Q: What does HISS+SOC give for the (100) surface of AlPd2 [Pnma, orthorhombic] (slab thickness = 5.4 Å)?
A: The calculated electronic band gap is 0.00 eV.

Task: estimate the HSE06 hybrid DFT result for AlVO3 [P2_1/m, monoclinic] (remark: not the ground state).
Answer: calculated electronic band gap 3.02 eV

Task: estimate the HSE12s result for TaTi2HfS2Te5Se [Pm, monoclinic].
Answer: calculated electronic band gap 0.00 eV

Q: What does HSE06 hybrid DFT give for CuV9 [Cmmm, orthorhombic]?
A: The calculated electronic band gap is 0.00 eV.

Task: estimate the DFT (PBEsol) result for a slab model of the (100) surface of RhVAs (approximately 12 Å thick, with Sb on the outermost As sites) (remark: doubtful).
Answer: calculated electronic band gap 0.00 eV

Task: estimate the HSEsol result for RuHf2 [P4/mmm, tetragonal].
Answer: calculated electronic band gap 0.00 eV

Task: estimate the OFR2 result for MoHfN [P4/nmm, tetragonal].
Answer: calculated electronic band gap 0.00 eV

Q: What does HSE06 hybrid DFT give for the (10-10) surface of Ti6Bi2P [P-62m] (6.3 Å film)?
A: The calculated electronic band gap is 0.00 eV.